DFT results

Task: estimate the DD-RSH-CAM result for a vanadium-for-Ga substitution in zinc-blende gallium monophosphide (F-43m).
Answer: nearest-neighbor V-P distance (charge state 0) 2.37 angstrom, off-center displacement of V (charge state 0) 0.07 angstrom, nearest-neighbor V-P distance (charge state -1) 2.41 angstrom and off-center displacement of V (charge state -1) 0.11 angstrom